First-principles data

1. VAu3Cu2 (P4/mmm): HISS+SOC (remark: not the ground state; doubtful) D(E) averaged from about 0.2 eV below to about 0.2 eV above EF 0.369 states/eV per atom
2. Hf4ON (Cmmm, No. 65): rSCAN D(E) averaged from about 0.2 eV below to about 0.2 eV above EF 0.371 states/eV per atom
3. GaGe (P4/nmm, No. 129): HSE06 hybrid DFT D(E) averaged from about 0.2 eV below to about 0.2 eV above EF 0.394 states/eV per atom
4. PbNi2Sc2 (Immm, No. 71): r2SCAN+rVV10 D(E) averaged from about 0.2 eV below to about 0.2 eV above EF 0.534 states/eV per atom
5. GeSi8C (R3m, No. 160): DFT-LDA D(E) averaged from about 0.2 eV below to about 0.2 eV above EF 0.066 states/eV per atom
6. Hf2GaC (R-3m), +1.5% uniaxial strain along [11-20]: r2SCAN+SOC D(E) averaged from about 0.2 eV below to about 0.2 eV above EF 0.267 states/eV per atom, ⟨vF⟩ 6.610 10⁵ m/s
7. La6MnZnN2 (I4/mmm): vdW-DF2 D(E) averaged from about 0.2 eV below to about 0.2 eV above EF 0.980 states/eV per atom, spin polarisation near the Fermi level -7.20 %, maximum local spin moment 3.692 μB
8. SnIn (I41/amd, No. 141): DFT (PBEsol) D(E) averaged from about 0.2 eV below to about 0.2 eV above EF 0.484 states/eV per atom, ⟨vF⟩ 11.86 10⁵ m/s, free-carrier plasma energy averaged over all directions 9.514 eV, ab-plane unscreened plasma frequency 9.169 eV, Drude plasma frequency for light polarized along c 10.17 eV, direction-averaged ρλ 7.596 10⁻¹⁶ Ω m²